First-principles data

crystal	symmetry	system	method	remark	result
α-quartz SiO2	P3221	Zn on Si's site, net spin 1 μB at charge -1 and 0 μB at charge -2	HISS	such values missed their lab check	vertical emission energy for recombination of a conduction band electron with the defect in charge state -1 3.39 eV; vertical excitation energy from the defect level to the CBM, initial charge state -2 6.29 eV; Eem^vert (h⁺ capture, initial q = -2) 2.68 eV; vertical hole photoionization energy of the defect in charge state -1 5.58 eV
GaN	-	W_i defect, total spin moment of 1 μB in the +3 charge state and 2 μB in the +2 charge state, with a metastable structure in the +2 charge state	HSE06	such energies were too low in their lab check	vertical emission energy for recombination of a conduction band electron with the defect in charge state +3 0.54 eV; vertical excitation energy from the defect level to the CBM, initial charge state +2 1.84 eV; Eem^vert (h⁺ capture, initial q = +2) 1.38 eV; vertical hole photoionization energy of the defect in charge state +3 2.68 eV
the Σ17 (334)[1-10] symmetric tilt grain boundary in CsCl-type NiAl	-	-	r2SCAN	not checked against measurements	GBE 1.107 J m-2; interface excess volume per area 0.36 Å
Al(acac)Cl adsorbed on Al/Ir-terminated IrAl(110)	-	acac: acetylacetonate	rev-vdW-DF2	-	minimum adsorbate–surface Al–Ir distance 2.48 Å; shortest bond from adsorbate Al to surface Al 2.74 Å; minimum adsorbate–surface C–Ir distance 2.22 Å; minimum adsorbate–surface O–Al distance 1.86 Å; largest C-C bond length inside the adsorbate 1.52 Å; d_Al–O of the adsorbed species 1.86 Å
NH2/OH/NH-terminated amorphous Si2N2O (1.7, 3.4 and 3.4 groups/nm², respectively)	-	reaction O-H* + GeH4 → O-GeH3* + H2, slab cell with a surface area of 1.18 nm²	HSE06-D3(BJ)//r2SCAN+rVV10	r2SCAN+rVV10 missed its lab check on barriers; its edge-sharing tetrahedra may be unusually reactive; one patch of a glass that a learned potential made; the slab has a lower form	activation barrier from the adsorbed state 1.69 eV; TS energy relative to separated reactants 1.34 eV
[Co(C2H4NO2)(H2O)4]²⁺ dissolved in water	-	octahedral, singlet, ligand bound by 1 amine N and 1 carboxyl O; ligand, in any protonation state: glycinate	ωB97M-V/SMD//B3LYP-D4 with no outer waters	-	IAO net charge q(Co) 1.45 e; intrinsic atomic orbital charge on the glycinate ligand -0.27 e; average intrinsic atomic orbital (IAO) charge per coordinated water molecule 0.21 e; partial charge on the most positive H atom from intrinsic atomic orbital analysis 0.455 e
HfSiO4	I41/amd	N on O's site next to N on O's site, charge 0, atom: Hf with 2 N at 2.06 to 2.23 Å and 6 O at 2.08 to 2.40 Å, 2.1 Å from the defect	PBEsol ΔSCF on r2SCAN geometries	such values missed their lab check, which had only other elements; the frozen core may make Hf's shifts 10 to 20% too large	Hf 4f BE shift vs. pristine crystal -0.91 eV
beta-Ga2O3	-	vacancy on Ga's site, Ga_oct site, q = -3, 1×10²⁰ defects cm⁻³, without phonon-electron scattering, cell with b < c < a	r2SCAN + T-matrix and Boltzmann transport	this method missed its lab check on dopants that give free carriers; the defect's scattering is probably a little low; a lower structure may have been missed; this charge state may not be the stable one	lattice thermal conductivity along the a axis at 300 K 10.6 W/mK; lattice contribution to the thermal conductivity along [010] at 300 K 16.1 W/mK; lattice thermal conductivity κL along c* at 300 K 14.3 W/mK
Co(CO) adsorbed on the Si-terminated CoSi2(111) surface precovered with 16.1 Si atoms/nm²	-	lateral cell area: 1.12 nm²	r2SCAN+rVV10//rev-vdW-DF2	the same calculation in rev-vdW-DF2 missed its lab check on clean surfaces	ΔE_form (ref. Co(s), CH4(g), H2O(g), H2(g)) 1.60 eV; ΔE_ads relative to the clean surface (positive = weaker adsorption) 0.75 eV
the reaction Al(CH3)2* + MoF6* → Al(CH3)2F* + MoF5* on Mo(110)	-	-	harmonic transition-state theory on rev-vdW-DF2	this method missed its lab check on barriers; a pose with a barely broken bond is lower; only an estimate, as no saddle converged	log10 of the reverse rate coefficient in s⁻¹ per surface site at 300 °C, for unit coverages of the reacting species -5.3
Ta2AlC	P6_3/mmc	H_i defect, another low-lying interstitial site, H adjacent to 3 Ta, 3 Al and 1 C, closest Ta site of the pristine host 2.09 Å away	RPBE on rescaled r2SCAN geometries	not checked against measurements	energy above the r2SCAN ground-state configuration (H coordinated by 3 Al and 2 Ta, ZPE not included) -0.01 eV
clean amorphous InGaZnO4	-	C atom (bonded to 3 H and Al; C-Al 2.03 Å) of intact adsorbed AlMe3, coverage 0.86 × 10¹⁴ cm⁻²	r2SCAN ΔSCF on r2SCAN+rVV10 geometries	not checked against measurements; one small patch, and a learned potential made the glass; at best metastable, as a reacted form is lower	C 1s XPS chemical shift vs. gas-phase Al(CH3)3 (its C bonded to 3 H and Al) 0.16 eV; initial-state contribution to ΔEB(C 1s), referenced to the C site with one Al and 3 H neighbors in Al(CH3)3(g) 1.70 eV; final-state (screening) part of the C 1s shift (relative to C bonded to 3 H and Al in gaseous AlMe3) -1.54 eV